| Compound | Space group | Functional | Remark | Result |
|---|---|---|---|---|
| In8Te2Se3S3 | Cm, #8 | r2SCAN+D3(BJ)-ATM | - | direction-averaged hole mass mh (harmonic mean) 0.276 m_0 |
| ordered GaP0.8Sb0.2 | Cm, #8 | PBEsol | doubtful: two programs disagree under PBEsol | direction-averaged hole mass mh (harmonic mean) 0.173 m_0 |
| Pb2ScBiO6 | R-3, #148 | MVS | - | direction-averaged hole mass mh (harmonic mean) 0.956 m_0 |
| Mg2Ta2O7 | P-1, #2 | PBEsol | - | direction-averaged hole mass mh (harmonic mean) 2.293 m_0; isotropic shear modulus μ (Hill approximation) 50.07 GPa; polycrystalline Young's modulus (Hill) 130.7 GPa; Hill-averaged Poisson ratio 0.305; longitudinal sound velocity vl (polycrystalline) 5.338 km/s |